Simulation summary

* ReMo3S6Se2 (space group Imm2), vanadium-on-Mo substitution (next to 6 S), site fraction 1/6: HSE06+D3(BJ) density of states within about 0.4 eV of the Fermi level 0.127 states/eV per atom
* AlAg5 (10-10) (space group P-62m), 8.6-Å-thick slab: HSE06 calculated band gap 0.0 eV
* Ba2GeO2S2 (0 1 0) (space group P2_1/m), 15.3-Å-thick slab: HSE06 electron affinity 2.0 eV
* Sc2Te3 (0 1 0) (space group C2/m), 18.2-Å-thick slab: HSE06 electron affinity 4.3 eV